First-principles data

Crystal	System	Functional	Remark	Result
free-standing Hf0.5Zr0.5O2 slab (parent phase: monoclinic P21/c, orientation: (001), cation layers: 6)	alternating Hf and Zr planes, 1 O adsorbed as peroxide on each surface per 27 Å² cell	r2SCAN+rVV10	not checked against measurements	mean bond length of peroxide O bound to 2 cations (at the face with the higher vacuum level) 2.20 Å; mean Bader charge of peroxide O bound to 2 cations (at the face with the higher vacuum level) -0.70 e
free-standing ZrO2 slab (parent phase: polar orthorhombic Pca21, orientation: (001), cation layers: 6)	polar axis c, with 2 × (O added as a peroxide) on each face per 27 Å² cell, faces named by its polarization as cut	r2SCAN+rVV10	not checked against measurements; the film left that phase as it relaxed, and what it became depends on the search	mean bond length of peroxide O bound to 2 cations (at the polarization's positive face) 2.15 Å; mean Bader charge of peroxide O bound to 2 cations (at the polarization's positive face) -0.69 e
free-standing HfO2 slab (parent phase: monoclinic P21/c, orientation: (001), cation layers: 6)	adsorbate: O as peroxide, atoms added per face per cell: 2, cell area: 26 Å²	r2SCAN+rVV10	not checked against measurements	mean bond length of peroxide O bound to 2 cations (at the surface) 2.13 Å; mean Bader charge of peroxide O bound to 2 cations (at the surface) -0.69 e